Within DFT-r2SCAN, ReGe (#198) (in the unit cell of ReSi) is found to have a mean nearest-neighbour distance of 2.412 Å and a Ge-site bond length averaged over the 13 nearest neighbours of 2.739 Å.
Within DFT-HSE06, Mg2LaHgP3 (#194) is found to have a frequency of the lowest Γ-point optical mode (negative values denote imaginary frequencies) of 23.54 1/cm.